Within r2SCAN with a full core hole, an O atom (neighbours Ga at 1.83 Å (which has 4 O), Ga at 1.89 Å (4 O), Zn at 1.92 Å (4 O); 2.41 Å from the defect) at an O vacancy (charge 0; the missing O was bonded to 3 Ga; nearest metals Ga at 1.5 Å, Ga at 1.7 Å, Ga at 2.6 Å, Ga at 3.4 Å and Zn at 3.4 Å) in In-Ga-Zn oxide (amorphous, 1:2:1 metal atomic ratio) (spectral broadening 1 eV, measured ZnO peak used as the energy calibration standard) (remark: not checked against measurements; a learned potential made the glass) is found to have a X-ray absorption cross-section σ at O K-edge peak 1 of 2 of 1.32 Mb and an O K-edge XANES peak height (absolute cross section, 2nd of 2 peaks) of 0.38 Mb.